Within r2SCAN+rVV10, the etch step (*Ge)SiH2F + HF(g) → *GeH + SiH2F2(g) (HF breaking the last Si-Ge back bond) on hydrogen-terminated germanium (111) with one Ge-H bond per top-layer atom (1.25 nm² surface cell) is found to have a Si-F distance at the transition state (a bond that the reaction forms) of 1.94 Å, a Ge-H distance at the transition state (a bond that the reaction forms) of 1.81 Å, a scissile F–H bond length in the transition structure of 1.24 Å, a scissile Si–Ge bond length in the transition structure of 2.69 Å and a transition-state imaginary frequency ν‡ (lower limit) of 939 1/cm.
The etch step (*O)SiF3 + COF2(g) → *OCOF + SiF4(g) (COF2 breaking the last Si-O back bond; once the site has reacted with 2 HF) on amorphous SiO$_{2}$ with a surface F coverage of 4.1 nm⁻² (reacting Si initially has nearest neighbors F at 1.56, 1.57 and 1.57 Å and O at 1.60 Å and loses its bond to the one at 1.60 Å, 1.45 nm² cell) was studied in r2SCAN+rVV10 (remark: one patch of a glass that a learned potential made; one site of one small amorphous model; the surface is metastable, as it has a lower form), where its Si-F distance at the transition state (a bond that the reaction forms) equals 1.83 Å, its O-C distance at the transition state (a bond that the reaction forms) equals 1.75 Å, its scissile F–C bond length in the transition structure equals 1.66 Å, its scissile Si–O bond length in the transition structure equals 1.74 Å and its transition-state imaginary frequency ν‡ (lower limit) equals 302 1/cm.